Simulation summary

compound, symmetry, system, method, remark, principal value of A(⁶³Cu) closest to zero [MHz], ⁶³Cu principal hyperfine coupling constant (intermediate in magnitude) [MHz], ⁶³Cu hyperfine A-tensor eigenvalue with the largest absolute value [MHz], A_iso^core(⁶³Cu) [MHz]
alpha-quartz SiO2, P3221, "interstitial Cu, charge 0, spin 1/2, about C2 symmetry, nucleus: Cu with 2 O at 2.15 to 2.16 Å and 1 Si at 2.33 Å, part of the defect and with the most spin", hybrid DFT (HSE06), "transition-metal guests' couplings missed their lab check; this charge is never the stable one; much of the isotropic part may be the PAW potential's error; the orbital term is left out, and may be large", 3816, 3819, 3897, 26.3